Calculated properties

Task: estimate the r²SCAN result for cubic Laves phase LuCo₂.
Answer: ΔHf -0.2 eV/atom

Q: What does RPBE give for Fe3Al in Fm-3m (compare: structure)?
A: The electronic band gap from the Hammer–Hansen–Nørskov (RPBE) functional is 0.00 eV.
In experiments on Fe3Al (Fm-3m), the band gap is 0 eV (metallic, no gap).